Crystal; Space group; Case; Theory; Remark; Surface energy [J/m2]
(001) β′-MoO3 surface; -; -; r2SCAN; may be polar; 1.81
CsCl-type IrGa; Pm-3m; (211) surface; r2SCAN; -; 1.37